Computed values

Task: estimate the HSE06 result for GeNi$_{16}$O$_{48}$Sn$_{15}$ (space group No. 146) (remark: the magnetic order is undecided).
Answer: maximum local moment m$_{max}$ 1.73 Bohr magnetons, volume magnetization μ$_{0M}$ 0.00 T and FM stabilisation energy against the most favourable competing order -1 meV per magnetic atom